amorphous In-Ga oxide (In:Ga = 3:1), In atom (bonded to 6 O; 3.86 Å from the defect) at interstitial H (charge -1; as H on metal; nearest metals In at 1.8 Å, In at 2.0 Å, Ga at 2.9 Å, In at 3.1 Å and In at 3.3 Å) by DFT-r2SCAN (remark: not checked against measurements; a learned potential made the glass; usually not the lowest form at this charge; without the cell's charged background, about 0.2 eV higher per unit of positive charge; with the core hole its sign may differ) → initial-state indium 1s core-electron binding energy minus its mean value in the film without defects -0.26 eV, initial-state In 1s core-level binding energy shift relative to the same atom in the defect-free structure 0.03 eV
amorphous In-Ga-Zn oxide (In:Ga:Zn = 3:1:1), In atom (bonded to 6 O; 3.94 Å from the defect) at interstitial H (charge -1; as H on metal; nearest metals Zn at 1.6 Å, In at 2.3 Å, In at 2.6 Å, Zn at 3.7 Å and Ga at 3.7 Å) by DFT-r2SCAN (remark: not checked against measurements; a learned potential made the glass; usually not the lowest form at this charge; includes a lasting rearrangement of the glass; without the cell's charged background, about 0.2 eV higher per unit of positive charge; with the core hole its sign may differ) → initial-state indium 1s core-electron binding energy minus its mean value in the film without defects -0.19 eV, initial-state In 1s core-level binding energy shift relative to the same atom in the defect-free structure 0.02 eV
amorphous indium gallium oxide with an atomic In:Ga ratio of 2:1, In atom (bonded to 5 O; 3.89 Å from the defect) at an O vacancy holding one H (charge +1; as H on metal; the missing O was bonded to 1 In and 2 Ga; nearest metals In at 1.6 Å, Ga at 1.9 Å, Ga at 3.2 Å, In at 3.2 Å and Ga at 3.3 Å) by DFT-r2SCAN (remark: not checked against measurements; a learned potential made the glass; includes a lasting rearrangement of the glass; without the cell's charged background, about 0.2 eV higher per unit of positive charge; with the core hole its sign may differ) → initial-state indium 1s core-electron binding energy minus its mean value in the film without defects -0.22 eV, initial-state In 1s core-level binding energy shift relative to the same atom in the defect-free structure -0.16 eV
amorphous indium zinc oxide with an atomic In:Zn ratio of 5:1, In atom (bonded to 5 O and 1 H; to 6 O without the defect; 1.90 Å from the defect) at interstitial H (charge -1; as H on metal; nearest metals Zn at 1.7 Å, In at 1.9 Å, In at 2.3 Å, In at 3.1 Å and In at 3.4 Å) by DFT-r2SCAN (remark: not checked against measurements; a learned potential made the glass; usually not the lowest form at this charge; without the cell's charged background, about 0.2 eV higher per unit of positive charge; with the core hole its sign may differ) → initial-state indium 1s core-electron binding energy minus its mean value in the film without defects -0.01 eV, initial-state In 1s core-level binding energy shift relative to the same atom in the defect-free structure -0.19 eV